Computed values

When Ti2In2N in C2/m is calculated with DFT (PBEsol), the atomic volume is 16.1 Å³ per atom.
When ThNiPb in #216 is calculated with hybrid DFT (HSE06), the calculated band gap E$_{g}$ is 0.52 eV.
When a Fe dopant on a Ti site (Fe$_{Ti}$) in baddeleyite-type TiO$_{2}$ (substitution level 1/16) is calculated with DFT (PBEsol), the total magnetic moment per cell is 4 μ_B and the maximum spin magnetic moment on a single atom is 2.964 μ_B.
We ran PBEsol+D3(BJ) on the BaHgAsF (100) surface in #129 (4.4 Å slab) and found that its surface energy is 1.05 J m⁻².
When the Mg$_{5}$Rh$_{4}$Ga$_{2}$ (001) surface in #2 (22.4 Å slab) is calculated with DFT (r2SCAN), the DOS within ~0.2 eV of E$_{F}$ is 0.312 states/eV per atom.
We ran HSEsol on a neutral Ti-on-Nb antisite in Ti4NbCN4 in I4/mmm (50-atom cell) and found that its DOS within ~0.4 eV of E$_{F}$ is 0.333 states/eV per atom.
We ran DFT (r2SCAN) on Rb$_{5}$AgAs$_{2}$ in #166 and found that its length of lattice vector a is 5.975 Å and its c-axis lattice parameter is 28.16 Å.
We ran PET-OMat-S (machine-learned potential) on a Cd dopant on a Mg site (Cd$_{Mg}$) (site 1 of 5) in Mg$_{15}$Y in #187 (substitution level 1/45) and found that its substitution energy is -0.26 eV.
When the CsLaTe$_{2}$ (11$\bar{2}$0) surface in #160 (11.7 Å slab) is calculated with DFT (PBEsol), the calculated E$_{g}$ (direct) is 1.517 eV.
When Ti$_{5}$W in #65 is calculated with DFT (LDA), the heat of formation is 0.02 eV per atom.
We ran MACE-MPA-0 (machine-learned potential) on a Ge dopant on a Sn site (Ge$_{Sn}$) in ordered MgSn$_{0.5}$Si$_{0.5}$P$_{2}$ in #82 (substitution level 1/8) and found that its substitution energy is 0.15 eV.
We ran SOGGA11-X on a neutral Zn vacancy in MgCdZnSe3 in Cm (36-atom cell) and found that its calculated maximum gap around the Fermi energy is 2.231 eV, its total magnetic moment per cell is 2 μ_B and its maximum spin magnetic moment on a single atom is 0.367 μ_B.
When a Mn dopant on a Mg site (Mn$_{Mg}$) in beta-NaFeO2-type MgSiN$_{2}$ (substitution level 1/8) is calculated with DFT (r2SCAN), the length of lattice vector a is 5.271 Å, the b lattice parameter is 6.457 Å, the c-axis lattice parameter is 4.997 Å, the mean dopant-site bond length (CN = 4) is 2.115 Å and the atomic volume change ΔΩ/Ω$_{0}$ is 0.299 %.
We ran PBEsol+DMFT on Mg$_{3}$MoN$_{3}$ in #63 and found that its highest long-lived on-site d-electron moment in the paramagnetic (PM) phase is 0.067 μ_B, its max. d-shell μ$_{inst}$ is 1.686 μ_B and its effective mass enhancement is 1.107.
We ran hybrid DFT (HSE06) on the Hf$_{2}$CSe (11$\bar{2}$0) surface in #160 (10.1 Å slab) (remark: doubtful: it includes the strain energy of another functional's geometry) and found that its surface energy is 2.20 J m⁻².
When Sc$_{6}$InAl$_{5}$ in #12 is calculated with SCAN, the DOS within ~0.4 eV of E$_{F}$ is 0.503 states/eV per atom.